DFT results

Compound & Case & Functional & Remark & Result \\
\hline
Si(100)-(2×1), with one Cl on each dimer atom & one impact of a neutral 50 eV Xe atom, incident along the normal, aimed at a point 0.1 Å from the highest Si atom, on a line that passes 0.75 Å from Cl 1.9 Å above the top and 0.10 Å from Si at the top, slab at 0 K, depths below the host's highest atom, negative above it & r²SCAN molecular dynamics & one trajectory, not a mean & instantaneous separation r between the projectile and its nearest neighbour at 55.3 fs 2.80 Å; instantaneous separation r between the projectile and its nearest neighbour at 182.7 fs 2.73 Å; instantaneous separation r between the projectile and its nearest neighbour at 365.7 fs 2.93 Å; instantaneous separation r between the projectile and its nearest neighbour at 560.7 fs 2.96 Å; instantaneous separation r between the projectile and its nearest neighbour at 812.7 fs 4.27 Å \\
initially bare TiN(100), after adding 8.4 Cl per nm² & one impact of a neutral 50 eV Ar atom, at normal incidence, aiming point 0.1 Å from the highest-lying atom (Cl), impact line 0.10 Å from Cl 2.2 Å higher than the top and 0.10 Å from Ti at the top, slab temperature 0 K, depths taken below the host's highest atom, negative above it & r²SCAN molecular dynamics & one trajectory, not a mean & instantaneous separation r between the projectile and its nearest neighbour at 0.8 fs 3.67 Å; instantaneous separation r between the projectile and its nearest neighbour at 5 fs 3.02 Å; instantaneous separation r between the projectile and its nearest neighbour at 9.2 fs 2.38 Å; instantaneous separation r between the projectile and its nearest neighbour at 13.5 fs 1.76 Å; instantaneous separation r between the projectile and its nearest neighbour at 18.7 fs 1.33 Å; instantaneous separation r between the projectile and its nearest neighbour at 20 fs 1.35 Å \\
β-phase Si3N4(0001) functionalized with 6.0 OH nm⁻² and 6.0 NH nm⁻² & one impact of a neutral 50 eV Ar atom, perpendicular incidence, aimed 0.1 Å off the highest Si atom, path 0.96 Å from O (1.2 Å above the top) and 1.84 Å from H (1.1 Å above the top), substrate at 0 K, depths from the host's highest atom, positive downward, negative above & r²SCAN molecular dynamics & one trajectory, not a mean & instantaneous separation r between the projectile and its nearest neighbour at 39.1 fs 1.98 Å; instantaneous separation r between the projectile and its nearest neighbour at 73.5 fs 2.85 Å; instantaneous separation r between the projectile and its nearest neighbour at 89.3 fs 2.48 Å; instantaneous separation r between the projectile and its nearest neighbour at 104.4 fs 3.08 Å; instantaneous separation r between the projectile and its nearest neighbour at 134.1 fs 2.97 Å \\
Mo(110), with half a layer of O in threefold hollows (2×1) & one impact of a neutral 50 eV Ar atom, incident at 75° from the normal, on a line that passes 1.77 Å from O 1.1 Å above the top and 0.94 Å from O 1.1 Å above the top, slab at 0 K, depths below the host's highest atom, negative above it & r²SCAN molecular dynamics & one trajectory, not a mean & instantaneous separation r between the projectile and its nearest neighbour at 0.8 fs 3.37 Å; instantaneous separation r between the projectile and its nearest neighbour at 5 fs 3.18 Å; instantaneous separation r between the projectile and its nearest neighbour at 9.2 fs 3.11 Å; instantaneous separation r between the projectile and its nearest neighbour at 13.4 fs 3.18 Å; instantaneous separation r between the projectile and its nearest neighbour at 17.6 fs 3.37 Å; instantaneous separation r between the projectile and its nearest neighbour at 21.7 fs 3.54 Å \\
F-bearing amorphous SiO2, rearranged & one impact of a neutral 5 eV Cl atom, normal incidence, impact parameters 0.56 Å to F (1.4 Å deep) and 0.92 Å to Si (2.3 Å deep), slab at 0 K, depth measured from the topmost host atom, positive inward & r²SCAN molecular dynamics & one trajectory, not a mean; a learned potential made the glass & instantaneous separation r between the projectile and its nearest neighbour at 1.3 fs 3.26 Å; instantaneous separation r between the projectile and its nearest neighbour at 13.3 fs 2.64 Å; instantaneous separation r between the projectile and its nearest neighbour at 25.5 fs 2.05 Å; instantaneous separation r between the projectile and its nearest neighbour at 36.1 fs 1.82 Å; instantaneous separation r between the projectile and its nearest neighbour at 44.8 fs 2.04 Å; instantaneous separation r between the projectile and its nearest neighbour at 82.2 fs 2.02 Å \\
fluorinated monoclinic HfO2(-111), with 18.3 F per nm² & one impact of a neutral 25 eV Ar atom, incident along the normal, on a line that passes 1.88 Å from F 1.8 Å above the top and 1.18 Å from F 1.2 Å above the top, slab at 0 K, depths below the host's highest atom, negative above it & r²SCAN molecular dynamics & one trajectory, not a mean & instantaneous separation r between the projectile and its nearest neighbour at 1.2 fs 3.23 Å; instantaneous separation r between the projectile and its nearest neighbour at 7.1 fs 2.73 Å; instantaneous separation r between the projectile and its nearest neighbour at 13.1 fs 2.25 Å; instantaneous separation r between the projectile and its nearest neighbour at 19.3 fs 1.80 Å; instantaneous separation r between the projectile and its nearest neighbour at 22.1 fs 1.72 Å; instantaneous separation r between the projectile and its nearest neighbour at 27 fs 1.82 Å \\